Calculated properties

compound; space group; method; hole mass (in the ab plane) [m_e]; hole mass (along c) [m_e]
ZrI4O12; P4/n, no. 85; r2SCAN+rVV10; 12; 2.9